Computed values

crystal	case	theory	remark	conduction band offset (SnS2's edge minus the polar layer's) [eV]	conduction band edge of SnS2 relative to the vacuum below the polar layer [eV]
1L-SnS2 on polar 1L-In2Te3 (α-In2Se3 type)	√3×√3 polar layer rotated 30° and strained to the 2×2 SnS2 lattice, with its polarization and tetrahedrally coordinated side toward the overlayer	optB86b-vdW	not checked against measurements; rough, as the gap is nearly or fully closed	-0.648	-5.492